Crystal	Symmetry	Functional	E_form [eV atom⁻¹]	experiment
molybdenum(IV) oxide (MoO₂)	Pnma	HSE	-1.91	MoO2 (P21/c): formation enthalpy -588.9 kJ/mol (298 K)
NaCuO2	C2/m	r2SCAN+U	-1.14	-
VNb₈	I4/mmm	r²SCAN	0.01	-
InBiSrBaO₆	F4̄3m	r2SCAN+rVV10	-2.18	-